At the r²SCAN level, the (021) Na2ZrO3 surface in C2/m shows a γ_surf of 0.98 J/m².
According to r2SCAN+U, La2MgNiO6 in R-3 has a surface oxygen vacancy formation energy of 0.44 eV.
According to r²SCAN, SrTi2Nb2O6 in P4/mmm has a formation enthalpy of -2.87 eV per atom.
According to HSE, ordered CdGeAs1.5P0.5 in C2 has a calculated band gap E_g of 0.73 eV.